Calculated properties

SevenNet-l3i5+D3(BJ) (machine-learned potential) gives IrSF [P3m1] a lowest optical phonon at the zone centre (negative if imaginary) of 184.0 cm⁻¹. SevenNet-l3i5 (machine-learned potential) gives Bi2InO4F [C2/m] a lowest optical phonon at the zone centre (negative if imaginary) of 54.05 cm⁻¹. PBEsol gives Mo₄WNb [Cmm2] a lowest optical phonon at the zone centre (negative if imaginary) of 68.45 cm⁻¹. PBEsol gives Sr2Ta2O7 [C2/m] a lowest optical phonon at the zone centre (negative if imaginary) of 73.31 cm⁻¹. PBEsol gives CuPt₂Co₄ [R3̄m] a lowest optical phonon at the zone centre (negative if imaginary) of 46.26 cm⁻¹. PET-MAD-S 1.6 (machine-learned potential) gives Zn₄HgS₂Te₃ [R3m] a lowest optical phonon at the zone centre (negative if imaginary) of 23.22 cm⁻¹. PBEsol predicts that In2Al3P3Sb2 [R3m] has a lowest optical phonon at the zone centre (negative if imaginary) of 29.78 cm⁻¹. PET-MAD-S 1.6 (machine-learned potential) predicts that Sr2SbBr [R-3m] has a lowest optical phonon at the zone centre (negative if imaginary) of 58.87 cm⁻¹. PBEsol predicts that Ga₂Au₂Ba [I4/mmm] has a lowest optical phonon at the zone centre (negative if imaginary) of 58.90 cm⁻¹. PBEsol gives Ni₇Ca₃Si₂ [R3̄m] a lowest optical phonon at the zone centre (negative if imaginary) of 118.6 cm⁻¹. PET-OMat-S (machine-learned potential) gives ZrBa₂Li₂S₅ [C2/m] a lowest optical phonon at the zone centre (negative if imaginary) of -49.68 cm⁻¹. PBEsol gives Hg₂Cd₂MgS₅ [Imm2] a lowest optical phonon at the zone centre (negative if imaginary) of 24.22 cm⁻¹. SevenNet-0 (machine-learned potential) predicts that AuAgCuIn [P3m1] has a lowest optical phonon at the zone centre (negative if imaginary) of 40.61 cm⁻¹. PBEsol predicts that VTi₂C₂ [C2/m] has a lowest optical phonon at the zone centre (negative if imaginary) of 186.1 cm⁻¹. PBEsol gives AgPt₂Mo [P4/mmm] a lowest optical phonon at the zone centre (negative if imaginary) of 92.56 cm⁻¹. PBEsol predicts that Y3GaSe2 [Immm] has a lowest optical phonon at the zone centre (negative if imaginary) of 87.96 cm⁻¹.